Task: estimate the ωB97X-D3(BJ) result for the encounter complex in the gas-phase protolytic reaction of TaCl5 with CH3CH2OH yielding Ta(CH3CH2O)Cl4 and HCl (singlet state).
Answer: scissile Ta–Cl bond distance 2.35 Å, Mayer bond order of the Ta–Cl bond broken in the reaction 1.05, scissile H–O bond distance 0.97 Å, Mayer bond order of the H–O bond broken in the reaction 0.92, separation of the tantalum and oxygen atoms between which the reaction forms a bond 2.25 Å and Mayer bond order of the Ta–O bond formed in the reaction 0.38

Task: estimate the ωB97X-D3(BJ) result for the gas-phase formation of Ta(OH)3Cl2 and HCl from Ta(OH)2Cl3 and H2O by protonolysis.
Answer: first reactant's reacting Ta–Cl bond length 2.36 Å, MBO of the reacting Ta–Cl bond in reactant 1 1.04, Hirshfeld atomic charge on tantalum in reactant 1 0.73 e, reacting H-O bond distance in reactant 2 0.96 Å and Mayer's bond order for the reacting hydrogen-oxygen bond in the second-listed reactant 1.00